We ran DFT-PBEsol on a neutral F vacancy (site 2 of 3) in K3Ag2F7 (space group Ccce) (24-atom cell, from the pure elements) and found that its energy of formation is 2.68 eV.